Q: What does r²SCAN give for the (10-14) surface of KDyTe2 [R-3m] (remark: 4f levels left out)?
A: The E_vac − E_VBM is 4.76 eV.